First-principles data

r²SCAN predicts that monoclinic SrCoMoN$_{3}$ (Cc) has a formation energy per atom of -0.57 eV/atom.